PBEsol on r2SCAN+rVV10 geometries run on ferroelectric Pca2_1 ZrO2(001) film sandwiched between Ti-terminated TiN(111) electrodes under short-circuit conditions, 8 cation planes thick, rock-salt TiN strained to fit the film, abrupt single-domain model, polarization counted from cubic fluorite, with 1/2 O removed and 1/2 F added for each outermost cation at its top interface, polarized toward the top interface (remark: not checked against measurements; includes any change in the interface's reconstruction) finished: energy change from the stoichiometric interface (relative to O2 and F2 at 0 K, uncorrected) = 0.57 eV per O replaced
r2SCAN+rVV10 run on ferroelectric Pca2_1 HfO2(111) film sandwiched between Ru(0001) electrodes under short-circuit conditions, 6 cation planes thick, hcp Ru strained to fit the film, abrupt single-domain model, polarization counted from cubic fluorite, with 1/2 O removed and 1/2 N added for each outermost cation at its top interface, polarized away from the top interface (remark: not checked against measurements; includes any change in the interface's reconstruction) finished: energy change from the stoichiometric interface (relative to O2 and N2 at 0 K, uncorrected) = 2.33 eV per O replaced
RPBE on r2SCAN+rVV10 geometries run on polar orthorhombic Hf0.5Zr0.5O2(001) thin film (space group Pca2_1) with silicon-terminated CoSi2(001) top and bottom electrodes shorted together, 8 cation planes thick, ordered alloy, fluorite-type CoSi2 strained to fit the film, abrupt single-domain model, polarization counted from cubic fluorite, with 1/2 O removed and 1/2 F added for each outermost cation at its top interface, polarized away from the top interface (remark: not checked against measurements; the electrode is strained by up to 5.1%; includes any change in the interface's reconstruction) finished: energy change from the stoichiometric interface (relative to O2 and F2 at 0 K, uncorrected) = 0.55 eV per O replaced